First-principles data

Calculations on the reaction Ru(C6H6)* → Ru(cyclo[CCHCHCHCHCH])* + H* on Ru(0001) with r2SCAN+rVV10//rev-vdW-DF2 (remark: this method puts whole depositions too far uphill) yield a reaction energy relative to isolated adsorbed species, without coadsorbate interactions of -0.34 eV.